DFT results

Task: estimate the PET-OMat-S+D3(BJ) (machine-learned potential) result for triclinic C14H4S12 (P-1) (+1.2% biaxial strain in the (010) plane).
Answer: strain energy per atom 0.425 meV per atom and average in-plane normal stress (+ tensile, − compressive) 0.176 GPa

Q: What does PBEsol give for cubic potassium metatantalate (KTaO3) (Pm-3m) (+2% biaxial strain in the (110) plane, other dimensions held)?
A: The strain energy per atom is 14.09 meV per atom and the average in-plane normal stress (+ tensile, − compressive) is 8.747 GPa.

Task: estimate the MACE-MPA-0 (machine-learned potential) result for tetragonal dinickel germanide (Ni2Ge) (P4/nmm) (-1% biaxial strain in the (001) plane).
Answer: strain energy per atom 1.930 meV per atom and average in-plane normal stress (+ tensile, − compressive) -2.528 GPa

Q: What does TM give for orthorhombic In5AlAs4Sb2 (Pmm2) (+5.4% shear strain between [010] and [100])?
A: The strain energy per atom is 4.185 meV per atom and the tangential stress is 0.847 GPa.